{"formula": "LaCrSbO6", "sg": "Cc, no. 9", "xc": "r²SCAN+U and HSE06", "remark": "signs depend on the cell's orientation", "piezoelectric constant d11 [pC/N]": -3.0, "piezoelectric constant d12 [pC/N]": 1.0, "piezoelectric constant d13 [pC/N]": -1.3, "piezoelectric constant d15 [pC/N]": -2.6, "piezoelectric constant d24 [pC/N]": 2.1, "piezoelectric constant d26 [pC/N]": -3.2}
{"formula": "yttrium aluminum nitride (YAl2N3)", "sg": "Cmc21, no. 36", "xc": "r²SCAN", "remark": "signs depend on the cell's orientation", "piezoelectric constant d15 [pC/N]": 6.1, "piezoelectric constant d24 [pC/N]": 3.6, "piezoelectric constant d31 [pC/N]": 4.7, "piezoelectric constant d32 [pC/N]": 4.0, "piezoelectric constant d33 [pC/N]": -8.8}
{"formula": "Hg3AsS4Cl", "sg": "P63mc", "xc": "r²SCAN", "remark": "signs depend on the cell's orientation", "piezoelectric constant d15 [pC/N]": 5.2, "piezoelectric constant d31 [pC/N]": -0.8, "piezoelectric constant d33 [pC/N]": 12.7}
{"formula": "ZnIn2Te3Se", "sg": "P1, no. 1", "xc": "r²SCAN+rVV10 and r²SCAN", "remark": "signs depend on the cell's orientation", "piezoelectric constant d31 [pC/N]": -2.4, "piezoelectric constant d32 [pC/N]": 1.0, "piezoelectric constant d33 [pC/N]": 1.0, "piezoelectric constant d34 [pC/N]": -0.6, "piezoelectric constant d35 [pC/N]": -0.4, "piezoelectric constant d36 [pC/N]": -6.0}
{"formula": "copper iron indium selenide (CuFe2InSe4)", "sg": "I-42m, no. 121", "xc": "r²SCAN+U and PBEsol+U", "remark": "signs depend on the cell's orientation", "piezoelectric constant d14 [pC/N]": 1.5, "piezoelectric constant d36 [pC/N]": 1.6}
{"formula": "zinc vanadium oxide (Zn2V3O8)", "sg": "P1, no. 1", "xc": "r²SCAN+U and HSE06", "remark": "signs depend on the cell's orientation", "piezoelectric constant d31 [pC/N]": 1.4, "piezoelectric constant d32 [pC/N]": 1.4, "piezoelectric constant d33 [pC/N]": -1.6, "piezoelectric constant d34 [pC/N]": -0.1, "piezoelectric constant d35 [pC/N]": -5.0, "piezoelectric constant d36 [pC/N]": 0.5}
{"formula": "SrLa2Te4", "sg": "I-42d", "xc": "r²SCAN+rVV10 and r²SCAN", "remark": "signs depend on the cell's orientation", "piezoelectric constant d14 [pC/N]": -10.3, "piezoelectric constant d36 [pC/N]": -11.2}
{"formula": "Al7BN8", "sg": "Cm", "xc": "r²SCAN", "remark": "signs depend on the cell's orientation", "piezoelectric constant d11 [pC/N]": -4.2, "piezoelectric constant d12 [pC/N]": 1.5, "piezoelectric constant d13 [pC/N]": 1.8, "piezoelectric constant d15 [pC/N]": 0.2, "piezoelectric constant d24 [pC/N]": 2.8, "piezoelectric constant d26 [pC/N]": 0.2}
{"formula": "SrCaMgAsP", "sg": "Cmc21, no. 36", "xc": "r²SCAN+rVV10 and r²SCAN", "remark": "signs depend on the cell's orientation", "piezoelectric constant d15 [pC/N]": 0.7, "piezoelectric constant d24 [pC/N]": 7.6, "piezoelectric constant d31 [pC/N]": -0.5, "piezoelectric constant d32 [pC/N]": 13.2, "piezoelectric constant d33 [pC/N]": -19.0}
{"formula": "ZnBeTe2", "sg": "Pna21", "xc": "r²SCAN+rVV10 and r²SCAN", "remark": "signs depend on the cell's orientation", "piezoelectric constant d15 [pC/N]": -0.6, "piezoelectric constant d24 [pC/N]": -0.9, "piezoelectric constant d31 [pC/N]": -0.5, "piezoelectric constant d32 [pC/N]": -0.6, "piezoelectric constant d33 [pC/N]": 1.8}
{"formula": "CsIO3", "sg": "R3m, no. 160", "xc": "r²SCAN", "remark": "signs depend on the cell's orientation", "piezoelectric constant d15 [pC/N]": -39.2, "piezoelectric constant d22 [pC/N]": 10.0, "piezoelectric constant d31 [pC/N]": -2.8, "piezoelectric constant d33 [pC/N]": -14.2}
{"formula": "calcium magnesium iron hydride (Ca4Mg4Fe3H22)", "sg": "P-43m, no. 215", "xc": "r²SCAN", "remark": "signs depend on the cell's orientation", "piezoelectric constant d14 [pC/N]": 3.8}
{"formula": "Mg(IO3)2", "sg": "P21", "xc": "r²SCAN", "remark": "signs depend on the cell's orientation", "piezoelectric constant d14 [pC/N]": 2.8, "piezoelectric constant d16 [pC/N]": 38.6, "piezoelectric constant d21 [pC/N]": -0.2, "piezoelectric constant d22 [pC/N]": 41.2, "piezoelectric constant d23 [pC/N]": -3.6, "piezoelectric constant d25 [pC/N]": 2.0}
{"formula": "Ge2ON2", "sg": "Imm2, no. 44", "xc": "r²SCAN", "remark": "signs depend on the cell's orientation", "piezoelectric constant d15 [pC/N]": 2.0, "piezoelectric constant d24 [pC/N]": 7.6, "piezoelectric constant d31 [pC/N]": -0.2, "piezoelectric constant d32 [pC/N]": 1.3, "piezoelectric constant d33 [pC/N]": -1.0}
{"formula": "ordered Cd0.125Zn0.875Se", "sg": "F-43m, no. 216", "xc": "r²SCAN", "remark": "signs depend on the cell's orientation", "piezoelectric constant d14 [pC/N]": -0.7}
{"formula": "yttrium zirconium oxide (YZr4O9)", "sg": "P1, no. 1", "xc": "r²SCAN and PBEsol+U", "remark": "signs depend on the cell's orientation", "piezoelectric constant d21 [pC/N]": -0.4, "piezoelectric constant d22 [pC/N]": 5.4, "piezoelectric constant d23 [pC/N]": -3.7, "piezoelectric constant d24 [pC/N]": -2.1, "piezoelectric constant d25 [pC/N]": -3.9, "piezoelectric constant d26 [pC/N]": 15.6}
{"formula": "Zr-Pt-Ga-Bi compound Zr2Pt2GaBi", "sg": "I-42d, no. 122", "xc": "r²SCAN", "remark": "signs depend on the cell's orientation", "piezoelectric constant d14 [pC/N]": -1.3, "piezoelectric constant d36 [pC/N]": -0.2}
{"formula": "CuZn2InSe4", "sg": "I-42m", "xc": "r²SCAN", "remark": "signs depend on the cell's orientation", "piezoelectric constant d14 [pC/N]": 0.9, "piezoelectric constant d36 [pC/N]": 2.4}
{"formula": "LiGaSiO4", "sg": "Pna21, no. 33", "xc": "r²SCAN", "remark": "signs depend on the cell's orientation", "piezoelectric constant d15 [pC/N]": -5.3, "piezoelectric constant d24 [pC/N]": -4.5, "piezoelectric constant d31 [pC/N]": -1.0, "piezoelectric constant d32 [pC/N]": -3.8, "piezoelectric constant d33 [pC/N]": 6.7}
{"formula": "CdIn4P4S", "sg": "R3m", "xc": "r²SCAN+rVV10 and r²SCAN", "remark": "signs depend on the cell's orientation", "piezoelectric constant d15 [pC/N]": -2.2, "piezoelectric constant d22 [pC/N]": -0.9, "piezoelectric constant d31 [pC/N]": -0.7, "piezoelectric constant d33 [pC/N]": 1.8}
{"formula": "Ag3AsO4", "sg": "R3c, no. 161", "xc": "r²SCAN", "remark": "signs depend on the cell's orientation", "piezoelectric constant d15 [pC/N]": -8.8, "piezoelectric constant d22 [pC/N]": -12.5, "piezoelectric constant d31 [pC/N]": -3.8, "piezoelectric constant d33 [pC/N]": 7.7}
{"formula": "Ge3Sb4O12", "sg": "I-43d", "xc": "r²SCAN", "remark": "signs depend on the cell's orientation", "piezoelectric constant d14 [pC/N]": -1.9}
{"formula": "magnesium cobalt oxide (Mg3Co2O7)", "sg": "Cmc21, no. 36", "xc": "r²SCAN+U and HSE06", "remark": "signs depend on the cell's orientation", "piezoelectric constant d15 [pC/N]": 1.7, "piezoelectric constant d24 [pC/N]": 0.8, "piezoelectric constant d31 [pC/N]": -1.6, "piezoelectric constant d32 [pC/N]": -0.8, "piezoelectric constant d33 [pC/N]": 2.5}
{"formula": "AgTaO3", "sg": "R3c", "xc": "r²SCAN", "remark": "signs depend on the cell's orientation", "piezoelectric constant d15 [pC/N]": 66.9, "piezoelectric constant d22 [pC/N]": 20.2, "piezoelectric constant d31 [pC/N]": 10.1, "piezoelectric constant d33 [pC/N]": 17.8}
{"formula": "LaSnSbO6", "sg": "P312", "xc": "r²SCAN", "remark": "signs depend on the cell's orientation", "piezoelectric constant d14 [pC/N]": 0.1, "piezoelectric constant d22 [pC/N]": 0.9}
{"formula": "Cd4OS3", "sg": "Pmn21, no. 31", "xc": "r²SCAN", "remark": "signs depend on the cell's orientation", "piezoelectric constant d15 [pC/N]": 17.5, "piezoelectric constant d24 [pC/N]": 17.9, "piezoelectric constant d31 [pC/N]": 6.8, "piezoelectric constant d32 [pC/N]": 7.4, "piezoelectric constant d33 [pC/N]": -14.1}
{"formula": "ordered Sn0.75Ge0.25Se", "sg": "Pm, no. 6", "xc": "r²SCAN+rVV10 and r²SCAN", "remark": "signs depend on the cell's orientation", "piezoelectric constant d31 [pC/N]": -0.5, "piezoelectric constant d32 [pC/N]": -0.7, "piezoelectric constant d33 [pC/N]": -7.0, "piezoelectric constant d35 [pC/N]": -1.9}
{"formula": "Cu6ZrWS8", "sg": "F-43m", "xc": "r²SCAN", "remark": "signs depend on the cell's orientation", "piezoelectric constant d14 [pC/N]": 6.3}
{"formula": "ordered Mg0.5Zn0.5O", "sg": "Pna21, no. 33", "xc": "r²SCAN", "remark": "signs depend on the cell's orientation", "piezoelectric constant d15 [pC/N]": 9.7, "piezoelectric constant d24 [pC/N]": 9.6, "piezoelectric constant d31 [pC/N]": 6.9, "piezoelectric constant d32 [pC/N]": 7.1, "piezoelectric constant d33 [pC/N]": -15.6}
{"formula": "SiO2", "sg": "I-43m", "xc": "r²SCAN", "remark": "signs depend on the cell's orientation", "piezoelectric constant d14 [pC/N]": 4.9}
{"formula": "ordered Mg0.25Hg0.75Te", "sg": "P-43m, no. 215", "xc": "r²SCAN+rVV10 and r²SCAN", "remark": "signs depend on the cell's orientation", "piezoelectric constant d14 [pC/N]": 5.4}
{"formula": "AgAl3As2Se2", "sg": "P-4m2, no. 115", "xc": "r²SCAN", "remark": "signs depend on the cell's orientation", "piezoelectric constant d15 [pC/N]": 2.8, "piezoelectric constant d31 [pC/N]": 0.6}